compound, symmetry, case, method, remark, result
Ir7Ni5, Pmm2, -, N12, -, density of states within about 0.4 eV of the Fermi energy 1.435 states/eV per atom
FrKScAgCl6, F-43m, -, DFT (r2SCAN), -, formation energy per atom -2.03 eV atom⁻¹
Li4OBr2, I4/mmm, -1% biaxial strain in the (110) plane, hybrid DFT (HSE06), -, computed band gap E_g 6.13 eV
LuWO4, Cmmm, on the lattice of ScWO4, hybrid DFT (HSE06), -, computed band gap E_g 0.00 eV
1T-PtS2, P-3m1, +2.25% shear strain between [1-100] and [0001], DFT-LDA, -, computed min. direct gap 0.769 eV
CrB3, R-3m, -, DFT (PBEsol), -, cell volume per atom 7.3 A^3/atom
C7H7FO4, P-1, -, r2SCAN+D3(BJ), -, computed band gap E_g 2.77 eV
WSSe, -, 2D sheet, HSE06@PBE, -, computed band gap E_g 2.18 eV
Hf3Zr3PtLi, R3, -, PET-OMat-S (machine-learned potential), -, formation energy per atom -0.12 eV atom⁻¹
Rh2Ni12CuAg, Cmmm, -, DFT (PBEsol), -, formation energy per atom 0.09 eV atom⁻¹
Ba2SeH2, I4/mmm, "+1.6% uniaxial strain along [100], other dimensions held", DFT (PBEsol), -, electron effective mass 0.45 m_e
Sc2Nb2Fe2SiGe3, Cm, +0.75% biaxial strain in the (100) plane, DFT (PBEsol), -, cell volume per atom 15.7 A^3/atom
C2H9N5O7, P-1, -, r2SCAN+D3(BJ), -, computed min. direct gap 2.138 eV
Ti2NbCoSi4, Pmmm, -, vdW-DF2, doubtful: it relaxed to a cell whose proportions differ from the given one's by over 8%, formation energy per atom -0.09 eV atom⁻¹
Sn4C5, C2/m, -, DFT (PBEsol), without LO-TO splitting, highest-frequency Γ mode without LO–TO splitting 653 cm⁻¹
NpNi2Ge2, I4/mmm, -, MACE-MPA-0 (machine-learned potential), not the ground state, cell volume per atom 16.2 A^3/atom